Simulation summary

[HSE06 on r2SCAN geometries] amorphous In-Zn mixed oxide with a molar In-to-Zn ratio of 1:5, O atom (bonded to 2 In and 2 Zn; to 2 In and 1 Zn without the defect; 3.79 Å from the defect) at an O vacancy with one H 4.0 Å away (charge -1; as H on metal; the missing O was bonded to 4 Zn; the metals nearest to the vacant site are In at 1.9 Å, Zn at 2.0 Å, Zn at 2.0 Å, Zn at 2.0 Å and In at 3.2 Å) (remark: such values missed their lab check; a learned potential made the glass; it may ionize in a larger cell; metals trap two of the electrons, and in HSE06 such forms are almost never as stable as charge +1; the sign means little, as η is near 1): quadrupole coupling C_Q of ¹⁷O = 2.76 MHz
[HSE06 on r2SCAN geometries] amorphous In-Ga mixed oxide with a molar In-to-Ga ratio of 2:1, O atom (bonded to 1 In and 2 Ga at 1.82 to 2.06 Å), pristine structure from quench run 6 (remark: such values missed their lab check; a learned potential made the glass): quadrupole coupling C_Q of ¹⁷O = 5.20 MHz
[LAK on r2SCAN geometries] amorphous In-Zn mixed oxide with a molar In-to-Zn ratio of 5:1, O atom (bonded to 4 In; 3.50 Å from the defect) at an O vacancy (charge +2; the missing O was bonded to 4 In; nearest metals In at 1.8 Å, In at 2.4 Å, In at 2.9 Å, In at 3.0 Å and Zn at 3.2 Å) (remark: such values missed their lab check; a learned potential made the glass): quadrupole coupling C_Q of ¹⁷O = -1.83 MHz
[DFT (r2SCAN)] amorphous Ga-Zn mixed oxide with a molar Ga-to-Zn ratio of 1:1, O atom (bonded to 2 Ga and 1 Zn; 2.93 Å from the defect) at an O vacancy (charge 0; the missing O was bonded to 2 Ga and 1 Zn; nearest metals Ga at 1.2 Å, Ga at 1.7 Å, Zn at 2.7 Å, Ga at 3.1 Å and Zn at 3.3 Å) (remark: such values missed their lab check; a learned potential made the glass; the sign means little, as η is near 1): quadrupole coupling C_Q of ¹⁷O = -4.56 MHz, field-gradient asymmetry η = 0.96
[DFT (r2SCAN)] amorphous mixed oxide of indium, gallium and zinc in the atomic proportions 3:1:2, O atom (bonded to 1 In, 1 Ga and 2 Zn; 3.76 Å from the defect) at interstitial H (charge +1; as a hydroxyl; nearest metals Zn at 2.4 Å, In at 2.5 Å, Zn at 2.7 Å, In at 2.8 Å and Ga at 2.8 Å) (remark: such values missed their lab check; a learned potential made the glass): quadrupole coupling C_Q of ¹⁷O = -1.65 MHz, field-gradient asymmetry η = 0.81
[HSE06 on r2SCAN geometries] amorphous mixed oxide of indium, gallium and zinc in the atomic proportions 2:1:3, O atom (bonded to 1 In and 3 Zn at 1.94 to 2.21 Å), pristine structure from quench run 7 (remark: such values missed their lab check; a learned potential made the glass): quadrupole coupling C_Q of ¹⁷O = -2.03 MHz
[DFT (r2SCAN)] amorphous In-Ga mixed oxide with a molar In-to-Ga ratio of 3:1, O atom (bonded to 1 In and 2 Ga at 1.85 to 2.26 Å), pristine structure from quench run 7 (remark: such values missed their lab check; a learned potential made the glass): quadrupole coupling C_Q of ¹⁷O = 3.79 MHz, field-gradient asymmetry η = 0.09
[DFT (r2SCAN)] amorphous In-Zn mixed oxide with a molar In-to-Zn ratio of 1:2, O atom (bonded to 2 In and 1 Zn; to 2 In and 2 Zn without the defect; 3.93 Å from the defect) at an O vacancy (charge 0; the missing O was bonded to 2 In and 1 Zn; nearest metals Zn at 1.6 Å, In at 1.7 Å, In at 1.8 Å, In at 3.3 Å and Zn at 3.6 Å) (remark: such values missed their lab check; a learned potential made the glass): quadrupole coupling C_Q of ¹⁷O = 4.19 MHz, field-gradient asymmetry η = 0.84
[HSE06 on r2SCAN geometries] amorphous Ga-Zn mixed oxide with a molar Ga-to-Zn ratio of 1:5, O atom (neighbours Ga at 1.78 Å (which has 4 O), Ga at 1.79 Å (4 O); 3.28 Å from the defect) at an O vacancy holding one H (charge -1; as H on metal; the missing O was bonded to 2 Ga and 1 Zn; nearest metals Ga at 1.6 Å, Zn at 2.0 Å, Ga at 2.9 Å, Zn at 3.0 Å and Zn at 3.3 Å) (remark: such values missed their lab check; a learned potential made the glass; metals trap two of the electrons, and in HSE06 such forms are almost never as stable as charge +1): quadrupole coupling C_Q of ¹⁷O = -5.77 MHz, field-gradient asymmetry η = 0.75
[HSE06 on r2SCAN geometries] amorphous mixed oxide of indium, gallium and zinc in the atomic proportions 5:1:3, O atom (bonded to 3 In and 1 Zn; 3.87 Å from the defect) at interstitial H (charge -1; as a hydroxyl; nearest metals In at 2.5 Å, In at 2.6 Å, In at 2.6 Å, Ga at 2.7 Å and Zn at 3.0 Å) (remark: such values missed their lab check; a learned potential made the glass; it may ionize in a larger cell; metals trap two of the electrons, and in HSE06 such forms are almost never as stable as charge +1; the sign means little, as η is near 1): quadrupole coupling C_Q of ¹⁷O = 2.28 MHz
[DFT (r2SCAN)] amorphous mixed oxide of indium, gallium and zinc in the atomic proportions 5:1:6, O atom (bonded to 1 In and 3 Zn; 3.00 Å from the defect) at an O vacancy (charge 0; the missing O was bonded to 4 Zn; nearest metals Zn at 1.5 Å, Zn at 1.6 Å, Zn at 1.7 Å, Zn at 2.9 Å and Zn at 3.2 Å) (remark: such values missed their lab check; a learned potential made the glass): quadrupole coupling C_Q of ¹⁷O = -1.76 MHz, field-gradient asymmetry η = 0.54
[HSE06 on r2SCAN geometries] amorphous In-Ga-Zn oxide (In:Ga:Zn = 1:1:4), O atom (bonded to 4 Zn; 2.99 Å from the defect) at interstitial H (charge -1; as a hydroxyl; nearest metals Zn at 2.3 Å, Zn at 2.5 Å, Zn at 2.5 Å, Zn at 2.6 Å and Zn at 2.9 Å) (remark: such values missed their lab check; a learned potential made the glass; metals trap two of the electrons, and in HSE06 such forms are almost never as stable as charge +1; includes a lasting rearrangement of the glass): quadrupole coupling C_Q of ¹⁷O = -1.27 MHz